First-principles data

| crystal | symmetry | case | theory | remark | result |
|---|---|---|---|---|---|
| gas-phase dissociation AlMe(acac) → AlMe + acac | - | acac: acetylacetonato | B2GP-PLYP-D3(BJ)//ωB97X-D3(BJ) | not checked against measurements | BDE at 0 K 4.17 eV |
| Hf$_{2}$Si (hafnium silicide) | No. 140 | random distribution of Si on the Hf sublattice, Hf-site fraction 9%, overall site fraction 6.2/100 | DFT-PBEsol | - | Fermi-level DOS per atom 0.42 states/(eV atom) |
| diamond-cubic Ge | No. 227 | Cl$_{\mathrm{Ge}}$ defect | G₀W₀@r2SCAN + r2SCAN relaxation energies | an unsure finite-size correction; spin-orbit coupling matters here, and is left out; a charge may not be stable; not converged with the cell's size; not checked against measurements | (+/0) level relative to the valence band maximum 0.37 eV |
| (111) surface of silicon with every outermost atom terminated by a single hydrogen atom | - | etch step (*Si)GeI3 → *SiI + GeI2(g) (GeI2 leaving), simulation cell of 1.15 nm² | HSE06-D3(BJ)//r2SCAN+rVV10 | its k-points omit Γ, so the gap may be too wide | computed pre-reaction bandgap of the thin slab with surface states 1.84 eV; energy of the highest occupied state of the initial slab, referenced to vacuum -5.81 eV; lowest unoccupied level of the slab relative to the vacuum level before reaction -3.97 eV; computed transition-state bandgap of the thin slab with surface states 1.37 eV; computed E$_{g}$ (thin slab with surface states, after the step, any gaseous product desorbed) 1.85 eV; highest occupied energy level of the slab relative to vacuum after the reaction step and removal of any gaseous product -5.48 eV |
| amorphous WO3 with 4.1 OH per nm² (a model of tungsten's native oxide) | - | reaction C4H9S* → C4H8 + S* + H* at a full inhibitor layer of butanethiol (bound by BuSH + OH* → C4H9S* + H2O; 4.1 per nm²), 1.46 nm² cell | transition-state theory on ωB97M-V//r2SCAN+rVV10 | r2SCAN+rVV10 missed its lab check on layers' densities and losses; one patch of a glass that a learned potential made | Arrhenius activation energy of the forward reaction at 250 °C 2.09 eV; log10(k$_{f}$/s⁻¹) at 250 °C -7.4; log k$_{b}$ (base 10, backward reaction, s⁻¹) at 250 °C 0.4; Arrhenius activation energy for desorption of the gaseous product at 250 °C 0.47 eV; log10 of the rate coefficient for desorption of the gaseous product in s⁻¹ at 250 °C 12.2 |
| gaseous As(SH) | - | name: (sulfanyl)arsenic | PBE0-D3(BJ)//ωB97X-D3(BJ) | the singlet is spin-contaminated, so the true gap is probably about twice this | singlet energy relative to the triplet (without ZPE) 0.20 eV |
| elementary step *SiH$_{2}$F → *SiH$_{2}$ + *F on tetragonal-phase MoSi$_{2}$(110) with mixed Mo/Si termination | - | - | r2SCAN+rVV10//rev-vdW-DF2 | the same calculation in rev-vdW-DF2 missed its lab check | activation barrier relative to the adsorbed reactant 1.02 eV |
| HfZrO$_{4}$ (hafnium zirconium oxide) | No. 65 | F$_{\mathrm{O}}$ defect, Wyckoff site 4g with 1 Hf and 2 Zr neighbors at an average distance of 2.10 Å | DFT (r2SCAN) | - | r$_{min}$(F–Hf), charge state q = 0 2.18 Å; distance of the F atom from the lattice site, charge 0 0.05 Å |
| H⁺ bound to O at the 180° (010) domain wall in orthorhombic Pca2_1 ZrO$_{2}$ | - | tetragonal mode preserved across the wall, polar layers in registry, charge state +1, defect at (0.25, 0.25, 0.25) in the nonpolar parent cell, 4-fold coordinated O site, one defect per 54 Å² of wall, wall motion with O remaining inside its cation tetrahedron | r2SCAN+rVV10 | not checked against measurements | pristine-wall migration barrier for the same area of wall 0.096 eV |
| heavily doped SiGe (F-43m) with 1.56% substitution of Si by P ([P] = 3.7×10²⁰ cm⁻³) | - | periodically doped ordered alloy, neutral impurities, r2SCAN cell parameters from before doping, excluding SOC | HSE06 on r2SCAN geometries | this method missed its lab check | computed electron-induced band gap change in the pristine host (jellium model, equal carrier density) -0.015 eV; optical effective mass of the undoped host with the same number of electrons added in a jellium background 0.324 m0; Drude plasma frequency of the pristine host with the same electron concentration and a uniform compensating background 1.25 eV |
| the product complex of the gas-phase ligand exchange InF3 + AlH(CH3)2 → InHF2 + Al(CH3)2F | - | singlet | PBE0-D3(BJ)//ωB97X-D3(BJ) | not checked against measurements | enthalpy relative to the separated reactants at 298 K -365.6 kJ mol⁻¹ |
| C on Si's site near the interface of SiO2 on the polar faces of 4H-SiC | - | 6.4 Å into the 4H-SiC from interface 2, the C face, (000-1), of 4H-SiC against SiO2, at a site bonded to 4 C | TASK | one site in one model; shallow levels aren't counted | thermodynamically stable charge state over the entire 4H-SiC band gap 0.00 e |
| bare wurtzite ZnO(10-10) | - | surface Zn atom (bonded to 3 O, and to N of the adsorbate; 0.1 Å above the adsorbate-free surface's top heavy atom) beside the adsorbed product of the step SiMe3(NMe2) → SiMe3* + NMe2*, coverage 0.75 per nm² | HSE06 ΔSCF on r2SCAN+rVV10 geometries | its lab check passed, but had no case like this; its calibration, in a metal, may not carry over; the product may have lower forms | zinc 2p3/2 ionisation energy referred to the adsorbate-free surface's vacuum level after calibration against a single measured line 1026.06 eV |
| hydroxylated α-Al$_{2}$O$_{3}$(0001) surface (15.3 bridging OH nm⁻²) | - | reaction O-H* + HfBr4 → O-HfBr3* + HBr (first ligand exchange), A = 1.37 nm² per surface cell | transition-state theory on rev-vdW-DF2//r2SCAN+rVV10 | r2SCAN+rVV10 missed its lab check on barriers; a lower path may exist | common logarithm of the rate constant in s⁻¹ for the adsorbed reactant to cross the barrier at 100 °C -4.0; common logarithm of the rate constant in s⁻¹ for the adsorbed reactant to cross the barrier at 200 °C -0.3; common logarithm of the rate constant in s⁻¹ for the adsorbed reactant to cross the barrier at 300 °C 2.1; common logarithm of the rate constant in s⁻¹ for the adsorbed reactant to cross the barrier at 400 °C 3.8 |
| HfN (hafnium nitride) | No. 225 | (100) facet, bulk cleaved between layers separated by 2.26 Å, 15.8 Å slab with Hf and N in each outermost layer, after relaxation in the 1×1 cell, N lying 2.31 Å inward of the outermost atom | DFT (r2SCAN) | - | outward displacement from the ideal bulk position 0.01 Å; in-plane displacement from the bulk position 0.00 Å; QTAIM atomic charge -1.97 e; shortest N-Hf interatomic distance 2.128 Å |
| AlN(10$\bar{1}$0) surface with every topmost Al capped by one NH$_{2}$ and every topmost N by one H | - | C atom (in C2H5Al; bonded to 3 H and C) of the adsorbed product of the step N-H* + N-AlEt2* → (N)2AlEt* + C2H6 (earlier: AlEt3 monomer binds at N-H and loses Et as C2H6), coverage 1.08 × 10¹⁴ cm⁻² | r2SCAN ΔSCF on r2SCAN+rVV10 geometries | its lab check passed, but had no case like this; the product may have lower forms | carbon 1s ionisation energy referred to the adsorbate-free surface's vacuum level after calibration against a single measured line 289.10 eV |
| unimolecular gas-phase decomposition of Rh(CO)(NO) to Rh(NO) + CO | - | - | r2SCAN-D4//ωB97X-D3(BJ) | not checked against measurements | BDE at 0 K 2.37 eV |
| RuH$_{2}$(PF$_{3}$)$_{3}$ → RuH(PF$_{3}$)$_{3}$ + H (gas phase) | - | - | B2GP-PLYP-D3(BJ)//ωB97X-D3(BJ) | not checked against measurements | BDE at 0 K 3.06 eV |
| amorphous InGaZnO4 of low density (5.53 g/cm³) | - | In atom (with a share of the trapped electrons; neighbours O at 2.09, 2.23, 2.38 and 2.40 Å; nearest metal Zn at 2.65 Å; 1.89 Å from the defect) at an O vacancy (charge 0; the missing O was bonded to 1 In, 1 Ga and 2 Zn; nearest metals In at 1.9 Å, Zn at 2.0 Å, Zn at 2.2 Å, Ga at 2.3 Å and Zn at 3.6 Å) | LAK on r2SCAN geometries | such values missed their lab check, which had only other elements; a learned potential made the glass | ¹¹⁵In NQCC (C_Q) -363 MHz; quadrupole asymmetry parameter η 0.48 |
| N vacancy with added F near the interface of Al2O3 on GaN(0001) | - | 1.5 Å into the GaN from its (0001) gallium-face interface with Al$_{2}$O$_{3}$ (interface 1) | TASK | one site in one model; the same calculation in HSE06 missed its lab check | Fermi level position above the GaN VBM where the stable charge state changes between +2 and 0 1.89 eV |
| the reaction CH2CHCHC* → CHCHCHC* + H* on Ru(10-11) | - | - | optB88-vdW//rev-vdW-DF2 | the same calculation in rev-vdW-DF2 missed its lab check | activation barrier relative to the adsorbed reactant 0.41 eV |
| a-SiO$_{2}$ (4.1 OH/nm²) | - | surface O atom (bonded to H and Si, and to Mg of the adsorbate; 0.2 Å below the adsorbate-free surface's top heavy atom) beside the adsorbed product of the step O-H* + O-Mg(C5H5)* → (O)2Mg* + CpH (earlier: MgCp2 binds at O-H and loses Cp as CpH), coverage 0.69 × 10¹⁴ cm⁻² | r2SCAN on r2SCAN+rVV10 geometries | one small patch, and a learned potential made the glass; the surface is metastable, as it has a lower form; the product may have lower forms | Q$_{Bader}$ of O (ground state) -1.48 e; Bader charge on core-ionised O, counting the hole's positive charge -0.85 e |
| a-TiO$_{2}$ (4.1 OH/nm²) | - | tricarbonyl(trimethylenemethane)ruthenium adsorbed on a full inhibitor layer of butanethiol (bound by BuSH + OH* → C4H9S* + H2O; 2.7 per nm²), less one molecule per cell,, surface cell area 1.46 nm², p = 10 Pa | transition-state theory on HSE06-D3(BJ)//r2SCAN+rVV10 | not checked against measurements; one patch of a glass that a learned potential made; with estimated vibrations | log₁₀ of the equilibrium fractional surface coverage of the undissociated molecule at 250 °C, reactions excluded -7.8 |
| reaction of SiH(OH)(NH$_{2}$)(SiH$_{3}$) with H$_{2}$O$_{2}$ in water to give Si(OH)$_{2}$(NH$_{2}$)(SiH$_{3}$) and H$_{2}$O | - | 1 M undissociated species in pure water, implicit solvent only | DLPNO-CCSD(T)/CBS//B3LYP-D4 plus ωB97M-V/SMD solvation | checked against only a few measurements | Gibbs free energy change for the reaction at 25 °C -455.3 kJ mol⁻¹ |
| organosilicate glass (SiCOH) with CH3/Si = 1 (Si$_{22}$C$_{22}$O$_{33}$H$_{66}$ model) | - | reaction Si-O + H2 → Si-H + H-O of one molecule with one Si-O bond, attack on Si bonded to 3 O and 1 C, cleaving one typical 1.63 Å bond to O that bridges 2 Si at 133° | rev-vdW-DF2 on r2SCAN+rVV10 geometries | barely checked against measurements; the glass is a bond-switching model; probably about 0.2 eV too low, to judge by coupled cluster on molecules | barrier height ΔE‡ relative to the infinitely separated molecule and glass 2.57 eV; activation barrier ΔE‡ referenced to the molecule's most stable precursor state at the bond 2.44 eV |
| GaSb (gallium antimonide) | No. 216 | Fe_Ga at the (110) APB, in the q = 0 charge state | DFT (r2SCAN) | not checked against measurements | E$_{seg}$ at the site nearest the fault plane, negative for binding 0.202 eV; ΔE$_{seg}$ (most favorable site near the fault, negative = segregation favored) -0.030 eV |
| Cu interstitial in a-WO$_{3}$ | - | in charge state +1, E$_{F}$ = (E$_{VBM}$ + E$_{CBM}$)/2, averaged over the most favourable site per cell | HSE06 on r2SCAN geometries | not checked against measurements; a learned potential made the glass; the glass settled further in some cells | E$_{sol}$ vs. isolated Cu atom -5.05 eV |
| substitutional Zn at the Ta site 1.2 Å below the Si-terminated TaSi$_{2}$(10$\bar{1}$2) surface | - | - | rev-vdW-DF2 | this method missed its lab check on pure metals | reaction energy ΔE for host + Zn(s) → Zn-substituted host + Ta(s) 1.65 eV; solute segregation energy (zero at the corresponding site 4.2 Å deep, negative where this site is more stable) -1.99 eV |
| gaseous SiF3(OPh) | - | name: trifluoro(phenoxy)silane | ωB97X-D3(BJ) | - | Hirshfeld charge on Si 0.65 e; partial charge per F atom (Hirshfeld) -0.18 e; Hirshfeld charge on the phenoxo ligand -0.10 e |
| clean W(100) surface | - | one impact of a neutral 15 eV He atom, incident along the normal, on a line that passes 1.36 Å from W at the top and 1.23 Å from W 1.5 Å below the top, slab at 0 K, at the moment of the greatest force on the projectile | PBEsol on r2SCAN geometries | not checked against measurements; one trajectory, not a mean | potential energy relative to the slab at rest and the projectile at infinity 10.92 eV |
| electron-impact fragmentation of AsH$_{2}$(OH) gas into the cation AsH(OH)⁺ and the atomic anion H⁻ | - | - | CCSD(T)//ωB97X-D3(BJ) | not checked against measurements | thermochemical onset at 0 K 10.48 eV |
| hydrolysis of the Ge–Si bond in the SiGe cluster model GeH(GeH$_{3}$)$_{2}$-SiH$_{3}$ by H2O in aqueous solution | - | in neat water with 3 additional explicit waters, direct route without adduct formation | B3LYP-D4/C-PCM | this method missed its lab check; ωB97M-V's barriers for Ge and SiGe are far above those from measured etch rates | free-energy increase ΔG at 25 °C between the two states identified by ωB97M-V as setting the barrier 210.9 kJ mol⁻¹ |